First-principles data

decomposition of *CH3C(C)CHC(C)CH3 to *CH3C(C)CH and *CH3CC on CN-modified Ru(0001) (CN coverage 2.0 nm⁻²), 1.02 nm² cell by rev-vdW-DF2 (remark: this method missed its lab check on clean surfaces' barriers) → reaction barrier measured from the adsorbed reactant 1.46 eV, reverse activation barrier from the separately adsorbed products 0.94 eV, transition-state energy relative to that on the clean surface, both referenced to the gas phase 0.01 eV
MoHO2F* dissociation to MoO2F* + H* at the (110) surface of molybdenum by r2SCAN+rVV10//rev-vdW-DF2 (remark: the same calculation in rev-vdW-DF2 missed its lab check) → reaction barrier measured from the adsorbed reactant 0.19 eV